Simulation summary

As14Au2Te19 (space group P1), far configuration
functional: r²SCAN+rVV10
remark: doubtful: the cells may differ in a second way, such as a distortion that only some of them made, so their differences needn't come from the stated change
pair binding energy (negative = bound): -0.401 eV

MoSi3C4 (space group Cm), (010)-oriented surface, 6.1 Å thick
functional: DFT-LDA
work function: 4.71 eV

LaCoNiP2 (lanthanum cobalt nickel phosphide) (space group I-4m2), (100)-oriented surface, 7.6 Å thick
functional: HSE12
average DOS within approximately ±0.2 eV of the Fermi level: 0.202 states/eV per atom
spin polarisation of the electronic states near the Fermi level: 43.50 %
highest spin magnetic moment among all atomic sites: 1.805 Bohr magnetons

Ti-Ru-Ni-Al compound TiRu2Ni3Al4 (space group P4mm), (110)-oriented surface, 8.4 Å thick
functional: hybrid DFT (HSE06)
remark: doubtful
average DOS within approximately ±0.2 eV of the Fermi level: 0.308 states/eV per atom

Fe-Pt-Pd-Ni compound FePtPdNi5 (space group P4/mmm), Zn on the Fe site (Zn_Fe), 1 of 4 replaced
functional: DFT (r2SCAN)
average DOS within approximately ±0.4 eV of the Fermi level: 0.920 states/eV per atom
spin polarisation of the electronic states near the Fermi level: -59.74 %
total spin moment per cell: 25.37 Bohr magnetons
highest spin magnetic moment among all atomic sites: 3.197 Bohr magnetons

ScAsO4 (space group P21/c)
functional: M06-HF
lowest photon energy hν with α ≥ 10 μm⁻¹: 12.83 eV
spectral reflectance at 589 nm: 6.123 %
refractive index at a wavelength of 589 nm: 1.658
imaginary refractive index (589 nm): 0.000
refractive index at a wavelength of 193 nm: 1.718
imaginary refractive index (193 nm): 0.000

SrIn2I4 (strontium indium iodide) (space group C2/m), (100)-oriented surface, 12.2 Å thick
functional: mBEEF
remark: doubtful: it includes the strain energy of another functional's geometry
surface energy γ: 0.04 J m⁻²

K2MnI3Cl3 (space group Fmm2)
functional: hybrid DFT (HSE06)
computed bandgap energy: 0.00 eV

Zr3AlSe (space group Cmcm)
functional: r²SCAN+SOC
atomic volume: 21.5 Å3/atom

NbVO5 (niobium vanadium oxide) (space group P4/nmm), (100)-oriented surface, 16.9 Å thick
functional: PBEsol+U
remark: doubtful: it includes the strain energy of another functional's geometry
surface energy γ: 0.74 J m⁻²

Sr-Au-Zn compound SrAu3Zn2 (space group P6/mmm), Sn on the Zn site (Sn_Zn), 1 of 12 replaced
functional: DFT (r2SCAN)
substitution energy E_sub: 0.45 eV

CdZnTe2 (space group Pmc21)
functional: PBEsol+D3(BJ)
computed bandgap energy: 0.75 eV